Calculated properties

With HSE06, we obtain for InGaAlBSb4 [P222] (remark: doubtful: it includes the strain energy of another functional's geometry) an enthalpy of mixing ΔH_mix from the P-42m end members Ga2AlBSb4 and In2AlBSb4 of 8.865 meV atom⁻¹.